Calculated properties

According to RPBE//r²SCAN+rVV10, the reaction Hf* + CH3OH(g) → Hf(OCH3)* + H* (on O) at a top Hf atom (originally bonded to 5 O) on bare amorphous HfO2 (1.19 nm² cell) (remark: not checked against measurements; one patch of a glass that a learned potential made) has a reaction energy for uptake of the ligand of -1.45 eV. At the ωB97M-V//r²SCAN+rVV10 level, the reaction AlCl3* + CO(g) → AlCl3(CO)* at a top Al atom (originally bonded to 3 O) on uncovered amorphous Al2O3 surface (1.11 nm² cell) (remark: not checked against measurements; a state may be metastable; one patch of a glass that a learned potential made) shows a reaction energy for uptake of the ligand of -0.04 eV. At the RPBE//r²SCAN+rVV10 level, the reaction Sc(OCH3)2* + F* + CH3OH(g) → Sc(OCH3)3* + HF(g) at a top Sc atom (originally bonded to 5 F) on fivefold-coordinated site on ScF3(100) (1.62 nm² cell) (remark: not checked against measurements; a state may be metastable) shows a reaction energy for uptake of the ligand of 1.37 eV. According to r²SCAN+rVV10, the reaction Ni(py)* + pyridine(g) → Ni(py)2* (py = pyridine) at the added Ni atom (originally bonded to 4 Cl) on NiCl2(10-14) with one added NiCl2 unit (1.44 nm² cell) (remark: not checked against measurements) has a reaction energy for uptake of the ligand of -1.12 eV. According to RPBE//r²SCAN+rVV10, the reaction In* + Hdmae(g) → In(dmae)* + H* (on O) (dmae = 2-dimethylaminoethoxide) at a top In atom (originally bonded to 5 O) on bare bixbyite In2O3(111) (1.78 nm² cell) (remark: not checked against measurements) has a reaction energy for uptake of the ligand of -0.73 eV. At the rev-vdW-DF2//r²SCAN+rVV10 level, the reaction HfBr* + F* + SiBr4(g) → HfBr2* + SiFBr3(g) at a top Hf atom (originally bonded to already come out onto the surface, 6.3 Å from its site, and has 6 F) on fluorinated monoclinic HfO2(-111), with 18.3 F per nm² (in a rebuilt form of the surface, 1.31 nm² cell) (remark: not checked against measurements; the surface has many rebuilt forms, and lower ones may exist; the surface is metastable, as it has a lower form) shows a reaction energy for uptake of the ligand of -0.19 eV. At the HSE06-D3(BJ)//r²SCAN+rVV10 level, the reaction La(acac)2* + Hacac(g) → La(acac)3* + H* (on O) at a top La atom (originally bonded to 6 O) on clean h-La2O3(0001) (1.20 nm² cell) (remark: not checked against measurements; a state may be metastable; crowded by its periodic images) shows a reaction energy for uptake of the ligand of -2.33 eV. At the RPBE//r²SCAN+rVV10 level, the reaction HfCl2* + F* + HCl(g) → HfCl3* + HF(g) at the added Hf atom (originally bonded to 6 F) on HfF4(100) with a single HfF4 unit added (1.52 nm² cell) (remark: not checked against measurements) shows a reaction energy for uptake of the ligand of -0.18 eV. At the RPBE//r²SCAN+rVV10 level, the reaction Ga(SCH3)* + F* + CH3SH(g) → Ga(SCH3)2* + HF(g) at a top Ga atom (originally bonded to 3 F and 2 O) on (010) surface of fluorinated β-Ga2O3, 11.6 F atoms/nm² (1.37 nm² cell) (remark: not checked against measurements; a state may be metastable; the surface is metastable, as it has a lower form) shows a reaction energy for uptake of the ligand of 0.20 eV. At the r²SCAN+rVV10 level, the reaction La(CH3COO)* + F* + CH3COOH(g) → La(CH3COO)2* + HF(g) at a top La atom (originally bonded to 9 F) on (0001) surface of LaF3 (1.33 nm² cell) (remark: not checked against measurements) shows a reaction energy for uptake of the ligand of -0.21 eV. At the RPBE//r²SCAN+rVV10 level, the reaction Hf(CH3)* + F* + CH4(g) → Hf(CH3)2* + HF(g) at a top Hf atom (originally bonded to 6 F) on HfOF2 in amorphous form (1.39 nm² cell) (remark: not checked against measurements; one site of one small amorphous model) shows a reaction energy for uptake of the ligand of 3.38 eV. According to ωB97M-V//r²SCAN+rVV10, the reaction Al* + F* + HCOOH(g) → Al(HCOO)* + HF(g) at a top Al atom (originally bonded to 5 F) on five-coordinate site of α-AlF3(01-12) (1.92 nm² cell) (remark: not checked against measurements) has a reaction energy for uptake of the ligand of -1.13 eV. According to RPBE//r²SCAN+rVV10, the reaction Zr* + F* + HCl(g) → ZrCl* + HF(g) at the added Zr atom (originally bonded to 6 F) on β-ZrF4(100) with one extra ZrF4 unit (1.54 nm² cell) (remark: not checked against measurements) has a reaction energy for uptake of the ligand of 0.36 eV. At the ωB97M-V//r²SCAN+rVV10 level, the reaction GaI* + F* + HI(g) → GaI2* + HF(g) at a top Ga atom (originally bonded to 5 F) on fivefold-coordinated site on GaF3(01-12) (2.01 nm² cell) (remark: not checked against measurements; a state may be metastable) shows a reaction energy for uptake of the ligand of 0.12 eV. At the ωB97M-V//r²SCAN+rVV10 level, the reaction Hf* + F* + Ga(NMe2)3(g) → Hf(NMe2)* + GaF(NMe2)2(g) at a top Hf atom (originally bonded to 6 F) on HfF4(100) (1.52 nm² cell) (remark: not checked against measurements) shows a reaction energy for uptake of the ligand of -0.01 eV. At the rev-vdW-DF2//r²SCAN+rVV10 level, the reaction Al(CO)* + CO(g) → Al(CO)2* at a top Al atom (originally bonded to 4 F and 2 O) on AlOF in amorphous form (in a rebuilt form of the surface, 1.39 nm² cell) (remark: not checked against measurements; a state may be metastable; one site of one small amorphous model) shows a reaction energy for uptake of the ligand of 1.05 eV. At the rev-vdW-DF2//r²SCAN+rVV10 level, the reaction IrCl2* + CO(g) → IrCl2(CO)* at the added Ir atom (originally bonded to 3 Ir) on Ir(111) with an adatom (1.59 nm² cell) (remark: not checked against measurements; a state may be metastable) shows a reaction energy for uptake of the ligand of -2.17 eV. According to rev-vdW-DF2//r²SCAN+rVV10, the reaction Co(hfac)* + Cl* + Hhfac(g) → Co(hfac)2* + HCl(g) at a top Co atom (originally bonded to 5 Cl) on CoCl2(10-14) (1.49 nm² cell) (remark: not checked against measurements; crowded by its periodic images) has a reaction energy for uptake of the ligand of 0.16 eV. At the RPBE//r²SCAN+rVV10 level, the reaction Zn(acac)* + F* + Hacac(g) → Zn(acac)2* + HF(g) at the added Zn atom (originally bonded to 5 F) on ZnF2(110) with a single ZnF2 unit added (1.65 nm² cell) (remark: not checked against measurements) shows a reaction energy for uptake of the ligand of 0.93 eV. According to HSE06-D3(BJ)//r²SCAN+rVV10, the reaction Ni* + CH3OH(g) → Ni(OCH3)* + H* (on O) at a top Ni atom (originally bonded to 5 O) on clean NiO(100) slab (1.38 nm² cell) (remark: not checked against measurements) has a reaction energy for uptake of the ligand of 0.48 eV. At the RPBE//r²SCAN+rVV10 level, the reaction La* + Cl* + Hacac(g) → La(acac)* + HCl(g) at a top La atom (originally bonded to 8 Cl) on (10-10) surface of LaCl3 (1.96 nm² cell) (remark: not checked against measurements) shows a reaction energy for uptake of the ligand of 0.28 eV. At the rev-vdW-DF2//r²SCAN+rVV10 level, the reaction In(CO)* + CO(g) → In(CO)2* at a top In atom (originally bonded to 6 F) on (01-12) surface of InF3 (1.17 nm² cell) (remark: not checked against measurements; a state may be metastable) shows a reaction energy for uptake of the ligand of 0.95 eV. At the ωB97M-V//r²SCAN+rVV10 level, the reaction Ti(acac)2* + Hacac(g) → Ti(acac)3* + H* (on O) at a top Ti atom (originally bonded to 5 O) on TiO2 (rutile, P4₂/mnm, clean (110) surface) (1.15 nm² cell) (remark: not checked against measurements; a state may be metastable; crowded by its periodic images; sensitive to the slab's thickness) shows a reaction energy for uptake of the ligand of -1.47 eV. At the HSE06-D3(BJ)//r²SCAN+rVV10 level, the reaction Mg* + iPrOH(g) → Mg(OiPr)* + H* (on O) at a top Mg atom (originally bonded to 5 O) on clean MgO(100) slab (1.41 nm² cell) (remark: not checked against measurements; a state may be metastable) shows a reaction energy for uptake of the ligand of 0.27 eV. At the RPBE//r²SCAN+rVV10 level, the reaction Sc* + Hhfac(g) → Sc(hfac)* + H* (on O) at a top Sc atom (originally bonded to 5 O) on clean Sc2O3(111), bixbyite (D5_3) structure (1.67 nm² cell) (remark: not checked against measurements; a state may be metastable) shows a reaction energy for uptake of the ligand of -0.81 eV. At the rev-vdW-DF2//r²SCAN+rVV10 level, the reaction Zn(hfac)* + F* + Hhfac(g) → Zn(hfac)2* + HF(g) at a top Zn atom (originally bonded to 4 F and 1 O) on fluorinated (10-10) facet of wurtzite-phase ZnO carrying 11.9 F per square nanometre (1.34 nm² cell) (remark: not checked against measurements; the surface is metastable, as it has a lower form) shows a reaction energy for uptake of the ligand of -0.35 eV. According to r²SCAN+rVV10, the reaction Sn* + CH3COOH(g) → Sn(CH3COO)* + H* (on O) at a top Sn atom (originally bonded to 5 O) on SnO2 (rutile, P4₂/mnm, clean (110) surface) (1.29 nm² cell) (remark: not checked against measurements; sensitive to the slab's thickness) has a reaction energy for uptake of the ligand of -3.18 eV.